First-principles data

Sc2Ge0.2Si1.8O7 (C2/m), random alloy / r2SCAN meta-GGA / mixing energy 1.8 meV/atom / interaction parameter 0.107 eV per shared site / density 3.47 g/cm³ / volume above Vegard's law 0.0 %
Sc0.233Y0.767Ge (Cmcm), random alloy / r2SCAN meta-GGA / mixing energy 17.3 meV/atom / interaction parameter 0.194 eV per shared site / density 5.73 g/cm³ / volume above Vegard's law 0.4 %